crystal; system; theory; adiabatic IP [eV]
gaseous CF2I; name: difluoroiodomethyl radical; B2GP-PLYP-D3(BJ)//ωB97X-D3(BJ); 8.08